DFT results

At the LAK on r2SCAN geometries level, an O atom (bonded to 1 Ga and 2 Zn at 1.83 to 2.00 Å) in a-Ga-Zn-O (cation ratio Ga:Zn = 1:5) (melt-quench model no. 4, without defects) (remark: such values missed their lab check; a learned potential made the glass) shows a NQCC C_Q for ¹⁷O of 3.73 MHz.
According to LDA on r2SCAN+rVV10 geometries, a free-standing (111) slab of polar orthorhombic (Pca21) HfO2 with 6 cation layers (polar axis c, with 1 × (OH⁻ added on the positive face and H⁺ added on the negative face), doped with 1 La for Hf and 1 interstitial H per 45 Å² cell, dopants in the outermost cation layer at the polarization's positive face) (remark: not checked against measurements; includes a lasting rearrangement of the host; sensitive to the arrangement of H) has a doping-induced change in the vacuum level difference (positive polar surface minus negative polar surface) of -0.75 eV.
According to DFT-PBEsol, an isolated Ti adatom at the A-type step (square microfacet) of Mg(0001) (remark: the same calculation in r2SCAN+rVV10 missed its lab check on metal adatoms; the adatom is metastable, as it's lower once it enters or rearranges the surface) has an energy change on adsorbing a free atom at the step's foot (negative if bound) of -3.393 eV.
At the PBEsol on HSE06 geometries level, Al on Si's site next to Ti on Hf's site in HfSiO4 in I41/amd (charge +2, spin 3/2, about C1 symmetry, nucleus: O with 1 Si at 1.66 Å and 1 Hf at 2.11 Å, 3.49 Å from the atom with the most spin) shows an isotropic ¹⁷O hyperfine constant A_iso of -8.92 MHz, a uniaxial hyperfine constant b of the oxygen-17 nucleus (A∥ = a + 2b) of -24.5 MHz, a ¹⁷O quadrupolar coupling constant CQ of -6.53 MHz and a site spin magnetisation (Voronoi-cell integration) of 0.473 electrons.
According to TASK on r2SCAN geometries, AlSb (F-43m) with Be on 6.25% of the Al sites (1.1×10²¹ cm⁻³) (periodic array of neutral dopants, at the undoped r2SCAN+rVV10 lattice, no spin-orbit coupling) (remark: the same calculation in HSE06 missed its lab check) has a computed Δ(EC − EV) on doping for the host-like band edges of -0.038 eV.
At the HISS level, the N_O defect near the Al2O3-on-Al0.25Ga0.75N(0001) interface (1.7 Å into the amorphous Al2O3 from interface 2, the N face, (000-1), of Al0.25Ga0.75N against Al2O3, at a site bonded to 3 Al, Fermi level at the VBM of Al0.25Ga0.75N, against N2 molecules and O2 molecules) (remark: one site in one model; includes a wider rearrangement of the stack; not converged with the cell's size; not checked against measurements) shows a defect formation energy in charge state +3 of 2.64 eV and a defect formation energy in charge state +2 of 2.91 eV.
According to DFT-PBEsol, the band of the Sn-H stretch of SnH3 bonded to Ge (one mode per cell) at the reacting site after the step SnH4(g) → SnH3* + H* (at neighbouring atoms of two dimers in one row (bare Ge and bare Ge)) on bare Si(001) slab with the (2×1) reconstruction (cell covering 2.4 square nanometres) (remark: not checked against measurements; the product may have lower forms) has an infrared intensity per cell for polarization perpendicular to the surface of 7.0 km/mol.
According to DFT-r2SCAN, calcium incorporated on the yttrium sublattice next to zirconium incorporated on the yttrium sublattice (Ca_Y–Zr_Y) in cubic Y2O3 (ground-state configuration in each charge state) (remark: not checked against measurements) has a relaxation volume of the defect with charge 0 of -5.3 Å^3, a minimum dE_f/dε over defect orientations for biaxial tensile strain in the (001) plane, charge state 0 of 43 meV/%, a (dE_f/dε_∥)_max over orientations, (001) biaxial strain, tension positive, q = 0 of 57 meV/%, a rate of change of the formation energy with uniaxial-stress tensile strain along [110], q = 0, lowest value over orientations of 3 meV/% and a maximum ∂E_form/∂ε over orientations, uniaxial tension along [110] with lateral relaxation, charge state 0 of 35 meV/%.
At the r2SCAN+rVV10//rev-vdW-DF2 level, Ti(N(CH3)2)2Cl2 adsorbed on Si-terminated C54-TiSi2(111) precovered with 5.1 I per nm² (1.36 nm² of surface per periodic cell) (remark: the same calculation in rev-vdW-DF2 missed its lab check on clean surfaces; it binds differently on the clean surface) shows a ΔE_ads relative to the clean surface (positive = weaker adsorption) of 1.17 eV.
At the DFT-r2SCAN level, an In atom (bonded to 5 O; to 6 O without the defect; 3.19 Å from the defect) at interstitial H (charge +1; as a hydroxyl; nearest metals Zn at 2.6 Å, In at 2.7 Å, In at 3.0 Å, In at 3.0 Å and In at 3.0 Å) in In-Ga-Zn oxide (amorphous, 2:1:1 metal atomic ratio) (remark: not checked against measurements; a learned potential made the glass; includes a lasting rearrangement of the glass; without the cell's charged background, about 0.2 eV higher per unit of positive charge; with the core hole its sign may differ) shows an In 1s BE shift (initial state only) vs. mean In BE of the defect-free film of 0.67 eV and a defect-induced initial-state shift in the In 1s binding energy of the same atom of 0.17 eV.
According to LAK on r2SCAN geometries, AlSb:Zn (F-43m, N_Zn = 2.7×10²⁰ cm⁻³, 1.56% of Al sites) (ordered neutral dopants, r2SCAN+rVV10 lattice parameters of the pristine host, spin-orbit coupling neglected) (remark: not checked against measurements) has an E_VBM − EF (pristine host, rigid bands, equal hole concentration) of 0.115 eV and a Fermi-level DOS of the undoped crystal in the rigid-band approximation (RBA) at the same hole density p of 3.6e+21 per eV per cm³.
At the DD-PBE0 on HSE06 geometries level, niobium incorporated on the aluminum sublattice (Nb_Al) in corundum (Al2O3) (charge +1, spin 1/2, about C1 symmetry, nucleus: Al with 6 O at 1.85 to 1.98 Å, 3.59 Å from the atom with the most spin) shows a quadrupole coupling constant CQ(²⁷Al) of 1.78 MHz and a site spin magnetisation (Voronoi-cell integration) of 0.003 electrons.
According to LAK on r2SCAN geometries, a Ga atom (bonded to 5 O at 1.86 to 2.00 Å) in a-In-Ga-O (cation ratio In:Ga = 3:1) (melt-quench model no. 7, without defects) (remark: such values missed their lab check; a learned potential made the glass) has a ⁷¹Ga quadrupolar coupling constant C_Q of 19.6 MHz.
According to rev-vdW-DF2, a W-site Nb next to a Se-site C in an unsupported 2H-WSe2 monolayer (remark: such values missed their lab check) has an ε(−/2−) − Ev of 2.01 eV, an Ec − ε(−/2−) of -0.41 eV and a (-1/-2) charge transition level relative to the vacuum level of -3.30 eV.
At the r2SCAN+rVV10 level, a surface W atom (bonded to H and 10 W, and to 2 C and Ru of the adsorbate; 0.3 Å above the adsorbate-free surface's top heavy atom) beside intact adsorbed RuCpEt(CO)2 on bare W(110) (coverage 0.88 per nm²) shows a d(W–H) of 1.92 Å, a d_min(W–W) of 2.68 Å, a d_max(W–W) of 3.31 Å, a minimum W–C bond distance to the adsorbed species of 2.39 Å, a longest W–C(ads) bond length of 2.47 Å and an interatomic distance of the W-Ru bond (substrate to adsorbate) of 2.76 Å.
At the DFT-PBEsol level, perovskite SrZrO3 with 1 Sc for Zr and 1 Ta for Zr in 8 formula units (lowest arrangement found, stress-free, space group P-1, pseudocubic axes a ≤ b ≤ c, single domain at 0 K and fixed strain) (remark: not checked against measurements) shows a c-axis relative permittivity between −1 and +1 MV/cm of 38.9, an induced polarization along c at 1 MV/cm of 3.36 μC/cm² and an energy storage density at 1 MV/cm along c of 1.64 J/cm³.
At the r2SCAN+rVV10 level, a supported Nb_5 cluster on bare m-HfO2(-111) (energetically preferred 3D or upright adsorption geometry) shows a shortest intracluster Nb–Nb distance of 2.42 Å, a nearest-neighbour distance to surface O of 2.17 Å, a qB(cluster) of 0.98 e, a net spin magnetisation of the cluster by Hirshfeld partitioning of 0.9 μ_B and a metal–support adhesion energy of the whole cluster, with the free cluster held in its adsorbed shape (positive if bound) of 7.88 eV.
At the DFT-HSE06 level, Nb on In's site in In3AlAs4 in P-43m (an ordered alloy) shows a q_min (lowest stable charge state) of 0.00 e.
At the optB88-vdW//rev-vdW-DF2 level, the reaction Cu(hfac)* → Cu* + hfac* on Al/Cu-terminated η2-CuAl(001) (axes b < c < a) (hfac: hexafluoroacetylacetonate) (remark: this method puts whole depositions too far uphill) shows a surface reaction energy ΔE, each adsorbate in its own cell of 0.05 eV.
At the r2SCAN ΔSCF level, a Zn atom (neighbours O at 1.94, 1.98 and 2.08 Å; H at 1.66 Å; nearest metal Zn at 2.68 Å; 1.66 Å from the defect) at an O vacancy holding one H (charge +1; as H on metal; the missing O was bonded to 1 In and 2 Zn; nearest metals Zn at 1.9 Å, Zn at 1.9 Å, In at 2.8 Å, Ga at 3.2 Å and Ga at 3.4 Å) in In-Ga-Zn oxide (amorphous, 1:1:2 metal atomic ratio) (remark: not checked against measurements; a learned potential made the glass; without the cell's charged background, about 0.2 eV higher per unit of positive charge) shows a core-electron binding energy shift ΔCEBE of Zn 2p from the Zn mean in the defect-free film of 0.56 eV.
At the LAK on r2SCAN geometries level, an O atom (bonded to 3 In; 3.49 Å from the defect) at interstitial H (charge -1; as H on metal; nearest metals In at 1.9 Å, In at 2.8 Å, In at 2.8 Å, In at 3.1 Å and In at 3.5 Å) in amorphous In2O3 (remark: such values missed their lab check; a learned potential made the glass; usually not the lowest form at this charge) shows a NQCC C_Q for ¹⁷O of 4.98 MHz.
According to rev-vdW-DF2, the band of the symmetric N-H stretch of NH2 bonded to Hf (the lower in wavenumber of 2 such; one mode per cell) at the reacting site before the step N-HfCl(NH2)2* + NH3 → N-Hf(NH2)3* + HCl (earlier: HfCl4 binds at N-H and loses Cl as HCl, then NH3 replaces the grafted group's Cl with NH2, releasing HCl (twice)) on β-Si3N4(0001) surface terminated with 6.0 NH2 and 6.0 NH per nm² (cell covering 1.5 square nanometres) (remark: not checked against measurements) has an infrared intensity per cell for polarization perpendicular to the surface of 0.1 km/mol.
According to r2SCAN+rVV10//rev-vdW-DF2, decomposition of surface-bound Ir(cyclo-C(CH2CH2)CHCHCHCH) to adsorbed Ir and adsorbed cyclo-C(CH2CH2)CHCHCHCH on iridium (100) (remark: the same calculation in rev-vdW-DF2 missed its lab check; an adsorbate's ring lies on the surface, and has nearly left its metal; the surface itself rearranges; the barrier may be far too high, as the path may not begin at the reactant's lowest pose; only an estimate, as no saddle converged) has an activation energy (Ea) relative to the adsorbed reactant state of 0.69 eV.
At the DFT-r2SCAN level, an In atom (bonded to 5 O and 1 H; to 6 O without the defect; 1.93 Å from the defect) at an O vacancy with one H 3.0 Å away (charge -1; as H on metal; the missing O was bonded to 1 In, 1 Ga and 1 Zn; the metals nearest to the vacant site are Zn at 1.6 Å, In at 2.0 Å, Ga at 2.5 Å, Zn at 3.1 Å and Zn at 3.5 Å) in amorphous InGaZnO4 generated with a cooling rate of 270 K/ps (remark: such values missed their lab check, which had only other elements; a learned potential made the glass; it may ionize in a larger cell; metals trap two of the electrons, and in HSE06 such forms are almost never as stable as charge +1; includes a lasting rearrangement of the glass) shows a C_Q (e²qQ/h) of ¹¹⁵In of 191 MHz and an asymmetry parameter of the nuclear quadrupole interaction of 0.64.